freestanding (101)-oriented tetragonal HfO2 (P42/nmc) thin film with a thickness of 6 cation layers, indexed on a 3.6 × 3.6 × 5.2 Å cell, bare, doped with 1 Si for Hf per 45 Å² cell, dopants in the outermost cation layer by LDA on r²SCAN+rVV10 geometries (remark: the same calculation in r2SCAN+rVV10 missed its lab check; the doped film is only metastable) -> dopant segregation energy referenced to the film's central layers (negative when segregation is favoured) 0.026 eV per Si
a free-standing (100) film of 6 cation layers cut from polar orthorhombic (Pca21) ZrO2, polar axis c, 1×2 cell, bare, doped with 1 Si for Zr per 51 Å² cell, dopants in the second cation layer by one-shot HSE06 on r²SCAN+rVV10 orbitals and geometries (remark: the same calculation in r2SCAN+rVV10 missed its lab check; includes the doped film's leaving its phase; includes the doped film's leaving its phase with the dopants in the middle) -> dopant segregation energy referenced to the film's central layers (negative when segregation is favoured) 0.028 eV per Si